AlGaAs2(100) [zincblende (110)] grown on Si(110), coincidence cell 2
functional: r2SCAN+rVV10
interfacial separation energy per unit area: 2.59 J m⁻²
closest approach of atoms across the junction: 2.38 Å
potential step due to the interface dipole: -0.45 eV